Calculated properties

Pd2GaTe in P21/c, No. 14
functional: r²SCAN, for the best-conducting or the mean polarisation
lowest plasmon energy (best-conducting or mean polarization): 15.66 eV

ScNi5 in P6/mmm, No. 191
functional: r²SCAN, for the best-conducting or the mean polarisation
lowest plasmon energy (best-conducting or mean polarization): 8.59 eV

Sc7Pd2Te2 in Imm2, No. 44
functional: r²SCAN, for the best-conducting or the mean polarisation
remark: above a zero of ε1 at 0.83 eV that is too damped to count
lowest plasmon energy (best-conducting or mean polarization): 14.38 eV

Hf4MnZn3 in P4/mmm
functional: r²SCAN, for the best-conducting or the mean polarisation
remark: above a zero of ε1 at 0.67 eV that is too damped to count
lowest plasmon energy (best-conducting or mean polarization): 15.76 eV

Cu2Sn in P63/mmc, No. 194
functional: r²SCAN, for the best-conducting or the mean polarisation
lowest plasmon energy (best-conducting or mean polarization): 12.49 eV

Pt4B3 in C2/c, No. 15
functional: r²SCAN, for the best-conducting or the mean polarisation
remark: above a zero of ε1 at 3.10 eV that is too damped to count
lowest plasmon energy (best-conducting or mean polarization): 20.48 eV

MnNi4Zn3 in I4/mmm, No. 139
functional: r²SCAN, for the best-conducting or the mean polarisation
lowest plasmon energy (best-conducting or mean polarization): 12.77 eV

Ca3LaTe4 in Pm-3m, No. 221
functional: r²SCAN, for the best-conducting or the mean polarisation
lowest plasmon energy (best-conducting or mean polarization): 1.15 eV

La3MgO in Pm-3m
functional: r²SCAN+rVV10, for the best-conducting or the mean polarisation
remark: above a zero of ε1 at 1.44 eV that is too damped to count
lowest plasmon energy (best-conducting or mean polarization): 5.61 eV

A15 Ta3Sb
functional: r²SCAN, for the best-conducting or the mean polarisation
remark: above a zero of ε1 at 0.51 eV that is too damped to count
lowest plasmon energy (best-conducting or mean polarization): 21.26 eV

Sr6Nb7O21 in R-3, No. 148
functional: r²SCAN+rVV10, for the best-conducting or the mean polarisation
lowest plasmon energy (best-conducting or mean polarization): 2.06 eV

LiY4Al3 in Im-3m, No. 229
functional: r²SCAN, for the best-conducting or the mean polarisation
remark: above a zero of ε1 at 0.74 eV that is too damped to count
lowest plasmon energy (best-conducting or mean polarization): 12.99 eV